{"compound": "Y2ScAlO6", "space_group": "R-3", "system": "+0.8% uniaxial deformation along [0001]", "method": "PBE0", "calculated band gap [eV]": 7.02}